InS, two-dimensional structure, +1.2% uniaxial strain along a shortest lattice vector; CHGNet 0.3.0 (machine-learned potential); E(ε) − E(0): 0.331 meV per atom; uniaxial membrane stress (negative in compression): 0.237 N/m
tetragonal FeCoGa2 (P4/mmm), -2.4% uniaxial strain along [110]; PBEsol (remark: doubtful); E(ε) − E(0): 6.005 meV per atom